DFT results

TaCoSi (space group Pnma); DFT (LDA); density of states N(E) averaged over approximately E_F ± 0.4 eV 0.468 states/eV per atom
Ti2SnPtSe8 (space group C2/m), sheet, 1 layer; HISS; theoretical E_g^dir 1.286 eV